{"formula": "O vacancy with 2 Al in place of Zr and Hf beside it near the interface of orthorhombic Hf0.5Zr0.5O2(100) on amorphous SiO2", "case": "0.7 Å from interface 1, on the orthorhombic Hf0.5Zr0.5O2 side", "xc": "r²SCAN", "remark": "one site in one model; a metastable level in HSE06; includes a wider rearrangement of the stack; the same calculation in HSE06 missed its lab check", "transition level above valence band of orthorhombic Hf0.5Zr0.5O2 (-1/-2) [eV]": 4.17}